## a-HfO2 with an OH site density of 6.7 sites/nm², reaction LaCp3 → La(C5H5)2* + C5H5* (LaCp3 = tris(cyclopentadienyl)lanthanum), surface cell area 1.19 nm²
rev-vdW-DF2//r2SCAN+rVV10 results
remark: not checked against measurements; one patch of a glass that a learned potential made
reaction energy (from the separated reactants to the adsorbed products, with the surface annealed): -1.04 eV